{"compound": "single gas-phase pair of neutral Cr and Ir atoms", "system": "state: lowest found, energy reference: free atoms", "method": "scalar-relativistic Hartree-Fock", "remark": "not checked against measurements; lacks spin-orbit coupling, which matters here", "potential energy of interaction with the atoms 1 Å apart [eV]": 141.5, "potential energy of interaction with the atoms 1.1 Å apart [eV]": 86.73, "potential energy of interaction with the atoms 1.2 Å apart [eV]": 53.32, "potential energy of interaction with the atoms 1.3 Å apart [eV]": 33.23, "potential energy of interaction with the atoms 1.4 Å apart [eV]": 21.31, "potential energy of interaction with the atoms 1.5 Å apart [eV]": 14.22}
{"compound": "the reaction TiNF2* → TiF2* + N* on N/Ti-terminated TiN(100)", "method": "harmonic transition-state theory on r2SCAN+rVV10//rev-vdW-DF2", "remark": "the same calculation in rev-vdW-DF2 missed its lab check on barriers", "log10 k_fwd (s⁻¹) at 200 °C": -18.0, "log10 k_fwd (s⁻¹) at 300 °C": -12.6, "log10 k_fwd (s⁻¹) at 400 °C": -8.8, "log10 of the site-normalized backward rate constant in s⁻¹ at unit coverages, 300 °C": 10.9}
{"compound": "rearranged F-bearing amorphous Al2O3 surface in which 3.6 O atoms per nm² have each been replaced by 2 F", "system": "in-plane supercell area: 1.11 nm2", "method": "rev-vdW-DF2//r2SCAN+rVV10", "remark": "a rebuilt layer, which a real surface needn't reach; one patch of a glass that a learned potential made", "vacuum potential energy step change from the unmodified surface, relative to the deep-slab potential [eV]": 0.28}
{"compound": "amorphous phase of In-Ga-Zn-O with 1:3:6 cation stoichiometry", "system": "Ga atom (with a share of the trapped electrons; neighbours O at 1.87, 1.92 and 1.92 Å; nearest metal Zn at 2.56 Å; 1.68 Å from the defect) at an O vacancy (charge 0; the missing O was bonded to 1 In, 1 Ga and 2 Zn; nearest metals Ga at 1.7 Å, Zn at 1.7 Å, Zn at 1.9 Å, In at 2.8 Å and Ga at 3.5 Å)", "method": "LAK ΔSCF on r2SCAN geometries", "remark": "not checked against measurements; a learned potential made the glass", "ΔE_B(Ga 2p) with respect to the pristine-film Ga average [eV]": -0.35}
{"compound": "electron-attachment-induced fragmentation of vapor-phase CHCl2I into CHClI⁻ and neutral Cl", "method": "r2SCAN-D4//ωB97X-D3(BJ)", "remark": "not checked against measurements", "thermochemical threshold E_th(0 K) [eV]": 1.43}
{"compound": "a parallel bilayer of WS2 in AbA BcB stacking", "system": "under a vertical pressure of 8 GPa, sites lettered from the bottom, anions in capitals", "method": "rev-vdW-DF2 with spin-orbit coupling", "remark": "not checked against measurements", "VBM at Γ relative to the vacuum level above [eV]": -5.194, "wavefunction weight on layer 1 from the bottom at the valence band edge E_v [%]": 45, "wavefunction weight on layer 2 from the bottom at the valence band edge E_v [%]": 55, "vacuum-aligned CBM at K (top-side vacuum reference) [eV]": -4.348, "wavefunction weight on layer 1 from the bottom at the conduction band edge E_c [%]": 100, "wavefunction weight on layer 2 from the bottom at the conduction band edge E_c [%]": 0.00}
{"compound": "equilibrium [MnF3(H2O)3](aq) + F⁻(aq) ⇌ [MnF4(H2O)2]⁻(aq) + H2O", "method": "PBE0-D3(BJ)/SMD//B3LYP-D4 with no outer waters", "remark": "the same calculation in ωB97M-V/SMD missed its lab check; the method's mean absolute error on like measurements is 8.8 log units", "common logarithm of the equilibrium binding constant at 25 °C": 15.0}
{"compound": "the reaction MoHOF3* → MoOF3* + H* on Mo(110)", "method": "harmonic transition-state theory on rev-vdW-DF2", "remark": "this method missed its lab check on barriers", "log10 k_fwd (s⁻¹) at 200 °C": 11.1, "log10 k_fwd (s⁻¹) at 300 °C": 11.5, "log10 k_fwd (s⁻¹) at 400 °C": 11.9, "log10 of the site-normalized backward rate constant in s⁻¹ at unit coverages, 300 °C": 5.2}
{"compound": "the aqueous reaction H2O2 + In(OH)2(SbH2)(H2O) → H2O + In(OH)2(OSbH2)(H2O)", "system": "undissociated molecules at 1 mol/L in pure water, no explicit solvent", "method": "DLPNO-CCSD(T)/CBS//B3LYP-D4 plus ωB97M-V/SMD solvation", "remark": "checked against only a few measurements", "Gibbs free energy change for the reaction at 25 °C [kJ/mol]": -299.5}
{"compound": "amorphous phase of In-Ga-Zn-O with 1:4:1 cation stoichiometry", "system": "Ga atom (bonded to 5 O; 2.42 Å from the defect) at interstitial H (charge +1; as a hydroxyl; nearest metals Ga at 2.4 Å, Ga at 2.6 Å, In at 2.6 Å, Ga at 2.8 Å and Ga at 2.9 Å)", "method": "LAK on r2SCAN geometries", "remark": "such values missed their lab check; a learned potential made the glass; includes a lasting rearrangement of the glass", "quadrupole interaction constant C_Q of the ⁷¹Ga nucleus [MHz]": 16.2}
{"compound": "amorphous phase of In-Ga-Zn-O with 3:1:1 cation stoichiometry", "system": "O atom (bonded to 2 In, 1 Ga and 1 Zn; 3.55 Å from the defect) at an O vacancy (charge +2; the missing O was bonded to 2 In and 2 Zn; nearest metals Zn at 2.2 Å, Zn at 2.7 Å, In at 2.9 Å, Ga at 3.1 Å and Ga at 3.1 Å)", "method": "r²SCAN", "remark": "such values missed their lab check; a learned potential made the glass", "¹⁷O C_Q [MHz]": -2.69, "asymmetry η_Q of the quadrupole coupling tensor": 0.10}
{"compound": "surface reaction *HCl → *Cl + *H on the Rh(111) surface already carrying 4.0 chlorine atoms per nm²", "system": "periodic surface cell of 1.01 square nanometres", "method": "r2SCAN+rVV10//rev-vdW-DF2", "remark": "the same calculation in rev-vdW-DF2 missed its lab check on clean surfaces' barriers; an adsorbed state may be short-lived; the saddle is mainly another motion than the bond's breaking; the slab's lower magnetic state isn't used", "reaction barrier measured from the adsorbed reactant [eV]": 0.03}
{"compound": "hexafluorobutadiene adsorbed on Si(111), with one H on each top Si atom", "system": "molecular adsorption, coverage 0.87 nm⁻²", "method": "RPBE-D3//r2SCAN+rVV10", "remark": "not checked against measurements", "adsorption energy E_ads (negative = exothermic) [eV]": -0.23}
{"compound": "Na adatom on free-standing 1L 1H-WS2 with one top-face S atom exchanged for O", "system": "at the top of the penetration barrier", "method": "r2SCAN+rVV10", "d_min(Na–S) [angstrom]": 2.39, "energy required to deform the sheet [eV]": 7.59}
{"compound": "α-cristobalite SiO2(101) surface with a single-silanol density of 4.9 nm⁻²", "system": "reaction O-Zr(C5H5)(NMe2)2* + H2O + H2O → O-Zr(C5H5)(NMe2)(OH)* + HNMe2 + H2O (co-reactant's ligand exchange; following O-H* + ZrCp(NMe2)3 → O-Zr(C5H5)(NMe2)2* + HNMe2; the grafted Zr is bonded to one O of the surface), 1.63 nm² simulation cell", "method": "ωB97M-V//r2SCAN+rVV10 with a CCSD(T) cluster correction", "remark": "not checked against measurements", "E_coads of both molecules before reaction, negative = bound [eV]": -1.22, "reaction energy ΔE, separated reactants → separated products [eV]": -0.39, "ΔE_rxn from the separated reactants to the adsorbed products, prior to desorption [eV]": -1.49, "overall ΔE for desorbing the two volatile by-products [eV]": 1.09}
{"compound": "gas-phase abstraction Pt(CH3)2(cod) + CH3 → Pt(cyclo[CH2CH2CHCHCH2CHCHCH])(CH3)2 + CH4", "system": "cod: 1,5-cyclooctadiene", "method": "transition-state theory with Eckart tunneling on PW6B95-D3(BJ)//ωB97X-D3(BJ)", "remark": "not checked against measurements", "log₁₀ of the rate coefficient in cm³ molecule⁻¹ s⁻¹ at 100 °C in the high-pressure limit": -15.6, "log₁₀ of the rate coefficient in cm³ molecule⁻¹ s⁻¹ at 200 °C in the high-pressure limit": -15.2, "log₁₀ of the rate coefficient in cm³ molecule⁻¹ s⁻¹ at 300 °C in the high-pressure limit": -14.8, "log₁₀ of the rate coefficient in cm³ molecule⁻¹ s⁻¹ at 400 °C in the high-pressure limit": -14.5}
{"compound": "NiO adsorbate on Ni(111)", "method": "optB88-vdW//rev-vdW-DF2", "remark": "the same calculation in rev-vdW-DF2 missed its lab check on binding energies", "harmonic Gibbs free energy of adsorption at 10 Pa and 200 °C [eV]": -2.79, "harmonic Gibbs free energy of adsorption at 10 Pa and 300 °C [eV]": -2.54, "harmonic Gibbs free energy of adsorption at 10 Pa and 400 °C [eV]": -2.28}
{"compound": "rutile SnO2", "space_group": "P4_2/mnm", "system": "B_Sn", "method": "HSE", "remark": "the host's gap may be too narrow; not checked against measurements", "charge-state transition level (3+/2+) referenced to the VBM [eV]": 0.64, "charge-state transition level (3+/2+) under the CBM [eV]": 2.23, "charge-state transition level (2+/0) referenced to the VBM [eV]": 1.22, "charge-state transition level (2+/0) under the CBM [eV]": 1.64, "charge-state transition level (0/−) referenced to the VBM [eV]": 1.41, "charge-state transition level (0/−) under the CBM [eV]": 1.46}
{"compound": "N_O defect in amorphous In2O3", "system": "site: O, original bonds: In 2.15/2.17/2.20/2.33 Å, Fermi level: CBM, reference states: ½N2 and ½O2", "method": "r²SCAN", "remark": "a learned potential made the glass; not checked against measurements, and a related check on crystals missed; a single hole may be bound too weakly; one site in one model", "energy of formation for charge state 0 [eV]": 4.57}
{"compound": "gaseous Co(CO)2(NO)(NH3)", "system": "name: amminedicarbonyl(nitrosyl)cobalt", "method": "ωB97M-V without VV10//ωB97X-D3(BJ)", "remark": "not checked against measurements; spin-contaminated", "static electronic polarizability (α_xx + α_yy + α_zz)/3 [Å3]": 13.3}
{"compound": "elementary step SiHBr* + * → SiBr* + H* on W(110)", "method": "r2SCAN+rVV10//rev-vdW-DF2", "remark": "the same calculation in rev-vdW-DF2 missed its lab check", "reaction barrier measured from the adsorbed reactant [eV]": 0.02}
{"compound": "CHCCH* → CHC* + CH* on Ni/Si-terminated NiSi(111)", "method": "r2SCAN+rVV10//rev-vdW-DF2", "remark": "the same calculation in rev-vdW-DF2 missed its lab check; the barrier may be too low, as DFT didn't follow the whole path", "reaction barrier measured from the adsorbed reactant [eV]": 1.88}
{"compound": "the gas-phase ligand exchange TaF5 + Al(CH3)2Cl → TaClF4 + Al(CH3)2F", "method": "collision-limit rate theory on PW6B95-D3(BJ)//ωB97X-D3(BJ)", "remark": "not checked against measurements; no saddle was found, and the real rate may be far lower; the pair may be trapped as a complex", "upper bound on log10(k_∞/cm³ molecule⁻¹ s⁻¹) at 100 °C": -9.9, "upper bound on log10(k_∞/cm³ molecule⁻¹ s⁻¹) at 200 °C": -9.8, "upper bound on log10(k_∞/cm³ molecule⁻¹ s⁻¹) at 300 °C": -9.7, "upper bound on log10(k_∞/cm³ molecule⁻¹ s⁻¹) at 400 °C": -9.7}
{"compound": "ZB GaAs", "system": "N_i migration, path: the lowest for long-range travel, charge 0", "method": "GGA-PBEsol", "remark": "the same calculation in r2SCAN missed its lab check", "lowest eigenvalue of the saddle-point elastic dipole tensor relative to the orientation-averaged ground state (positive for lattice expansion) [eV]": -1.7, "intermediate principal component of the activation elastic dipole, saddle point minus orientation-averaged ground state (positive if it expands the crystal) [eV]": -0.3, "maximum eigenvalue of the elastic dipole difference P_saddle − ⟨P_gs⟩, with ⟨ ⟩ the average over orientations (positive = expansive) [eV]": 6.3}
{"compound": "InGaZnO4", "space_group": "P2/m", "system": "Pt on Ga's site, Ga and Zn ordered in rows, charge 0, spin 1/2, about Cs symmetry, nucleus: Ga with 5 O at 1.91 to 2.02 Å, 3.14 Å from the atom with the most spin", "method": "r2SCAN on HSE06 geometries", "C_Q(⁶⁹Ga) [MHz]": 15.2, "spin-up minus spin-down electron count in the atom's Voronoi cell [electrons]": -0.002}
{"compound": "NH2/NH-terminated amorphous Si3N4 (4.3 NH2/nm², 4.3 NH/nm²)", "system": "reaction NMe3 → C3H9N* (in which the surface's N-Si bond parts; NMe3 = trimethylamine), 1.16 nm² periodic slab model", "method": "rev-vdW-DF2//r2SCAN+rVV10", "remark": "not checked against measurements; its edge-sharing tetrahedra may be unusually reactive; one patch of a glass that a learned potential made; other bonds change too; the slab has a lower form", "energy of the adsorbed products relative to the separated reactants [eV]": -0.44}
{"compound": "CH2C(CH)CH(ads) → CHC(CH)CH(ads) + H(ads) on hexagonal MoSi2(10-11) (Si termination)", "method": "RPBE//rev-vdW-DF2", "remark": "a much lower path may exist", "reaction barrier measured from the adsorbed reactant [eV]": 1.09}
{"compound": "reaction Ru(cyclo[CH2CHCHCHCHCH])(PhEt)* → Ru(PhEt)* + cyclo[CH2CHCHCHCHCH]* on Ru(10-15)", "system": "PhEt: ethylbenzene", "method": "harmonic transition-state theory on RPBE//rev-vdW-DF2", "remark": "the barrier may be far too high, as the path may not begin at the reactant's lowest pose; no saddle, as the path falls straight to the products", "log10 k_fwd (s⁻¹) at 200 °C": 9.8, "log10 k_fwd (s⁻¹) at 300 °C": 10.4, "log10 k_fwd (s⁻¹) at 400 °C": 10.8, "log10 of the site-normalized backward rate constant in s⁻¹ at unit coverages, 300 °C": -0.4}
{"compound": "the gas-phase reaction Si5H12 → Si(SiH3)3 + SiH3", "method": "CCSD(T)//PBE0-D3(BJ)", "bond dissociation enthalpy (BDE) at 298 K [kJ/mol]": 303.7}
{"compound": "single gas-phase pair of neutral Li and Ru atoms", "system": "state: lowest found, energy reference: free atoms", "method": "scalar-relativistic r2SCAN", "remark": "not checked against measurements", "potential energy of interaction with the atoms 0.8 Å apart [eV]": 61.21, "potential energy of interaction with the atoms 0.9 Å apart [eV]": 37.35, "potential energy of interaction with the atoms 1 Å apart [eV]": 22.69, "potential energy of interaction with the atoms 1.1 Å apart [eV]": 13.80, "potential energy of interaction with the atoms 1.2 Å apart [eV]": 8.497, "potential energy of interaction with the atoms 1.3 Å apart [eV]": 5.363}
{"compound": "polar Pca2₁ phase of HfO2 with 6.25 cat.% In and compensating vacancies on 1.56% of O sites", "system": "all stresses relaxed to zero, one SQS model Hf30In2O63, homogeneous (not domain-wall) switching with polar and spacer layers swapped", "method": "HSE06 on r2SCAN+rVV10 geometries", "remark": "not checked against measurements; may be too low, as this method's own top may lie elsewhere; another path to the same state is lower", "polarisation switching barrier [meV per formula unit]": 50.7}
{"compound": "a free-standing (100) film of 6 cation layers cut from monoclinic (P21/c) Hf0.5Zr0.5O2", "system": "Hf and Zr in alternate planes, at +3% biaxial strain, bare", "method": "r2SCAN+rVV10", "remark": "not checked against measurements", "in-plane stress along the 5.37 Å cell edge in the bulk crystal at the same strain (tensile positive) [GPa]": 12.17, "σ_yy of the identically strained bulk (in-plane y ⊥ 5.37 Å lattice vector, tensile > 0) [GPa]": 9.97, "magnitude of the in-plane shear component of the bulk stress tensor at the same strain (x along the 5.37 Å cell vector) [GPa]": 0.01, "surface stress component parallel to the 5.37 Å lattice vector (positive = tensile) [N/m]": -0.66, "surface stress σ_s perpendicular to the 5.37 Å cell vector (negative if compressive) [N/m]": -0.13, "magnitude of the surface shear stress along the 5.37 Å cell edge [N/m]": 0.00}